Computed values

Mg5Zn3Se16 (R-3) by r2SCAN+rVV10 => G-modulus 35 GPa, E 87 GPa
Cu4Si5S8 (I-4m2, no. 119) by hybrid DFT (HSE06) => calculated smallest direct gap 2.26 eV, density 3.38 g/cm³, E_hull (compound itself excluded from the hull) 104 meV atom⁻¹
AgIn2MoS2 (P-6m2, no. 187) by r2SCAN+rVV10 => density 6.63 g/cm³, E_hull (compound itself excluded from the hull) 102 meV atom⁻¹, atomisation energy per atom 3.86 eV/atom, electronic DOS g(E_F) 0.26 per eV per atom
K8Ni3H12Br2 (Pm-3m, no. 221), temperature: 300 by Boltzmann equation in r2SCAN => average lattice thermal conductivity at 300 K (r2SCAN) 1.23 W/(m K), 300 K lattice thermal conductivity (LTC) in the lowest-κ direction from r2SCAN Boltzmann transport calculations 1.23 W/(m K), ratio of κ_L in the most conductive direction to that in the least conductive at 300 K (Boltzmann transport, r²SCAN) 1.00, average phonon linewidth-to-frequency ratio at 300 K from the Boltzmann transport equation with r2SCAN 7.70 %, fraction of the phonon thermal conductivity carried by interband tunneling at 300 K (r2SCAN BTE) 23.00 %
BeAl2S4 (Fd-3m), temperature: 300 by hybrid DFT (HSE06) => BTE-predicted c-direction phonon thermal conductivity κ_ph at 300 K in HSE06 15.33 W/(m K)
Ni2RhIr2 (C2/m, no. 12) by DFT (r2SCAN) => bulk modulus B_0 284 GPa
Rb20Ge5O4 (I222, no. 23), wavelength: 633, thickness: 10 by DFT (PBEsol) => CIE a* 11, b* component in CIE L*a*b* color space 4, CIE 1976 a,b chroma 11, integrated solar absorptance A_sol of an optically flat surface 63 %, T_vis (daylight, 10 nm thick film) 83 %, spectral width of the hyperbolic region 0.00 eV
MgAu4Zn3 (R-3m) by G0W0@r2SCAN => G0W0 quasiparticle lifetime of electrons 2 eV above the Fermi level 21.0 fs, G0W0 electron inelastic mean free path at 2 eV 25.7 nm, G0W0 electron inelastic mean free path at 5 eV 4.7 nm, quasihole lifetime at 2 eV from one-shot GW 14.6 fs, inelastic scattering length of holes at 2 eV in the G0W0 approximation 14.9 nm
ordered ScGa0.5Al2.5 (I4mm, no. 107) by phonons alone in r2SCAN, at 300 K => electron MFP at 300 K (r²SCAN, incl. SOC correction if any) 10.2 nm, ρ_ph(300 K) from r2SCAN with any SOC correction 13.93 μΩ cm
Cs2Hg2ZnSiSe6 (C2/c, no. 15) by DFT (r2SCAN) => formation enthalpy -0.80 eV/atom
YAlSe2Cl2 (P2/c, no. 13) by hybrid DFT (HSE06) => calculated smallest direct gap 4.24 eV
BiTh3Te2 (P-3m1, no. 164), spin-orbit: if heavy by the bands' velocities (r2SCAN, with PBEsol's spin-orbit correction) => Drude plasma frequency from r2SCAN, SOC-corrected where applicable 3.81 eV
Sr2Tl (P-62m) by DFT (r2SCAN) => G-modulus 12 GPa, E 31 GPa
zinc-blende ZnS by hybrid DFT (HSE06) => calculated band gap E_g 3.43 eV [expt.: band gap 3.68 eV (zinc blende, direct, bulk)]
CuMgS2 (R3m, no. 160) by DFT (r2SCAN) => minimum plasma energy over polarizations 2.26 eV, ratio of the two largest principal plasma energies (smaller/larger) 1, integrated solar absorptance A_sol of an optically flat surface 57 %, T_vis (daylight, 10 nm thick film) 94 %, plasmonic quality factor −ε_1/ε_2 at 633 nm 0.00, reflectivity at 633 nm 23 %
CaHf2O5 (P21/c, no. 14) by hybrid DFT (HSE06) => cell volume per atom 11.1 Å^3/atom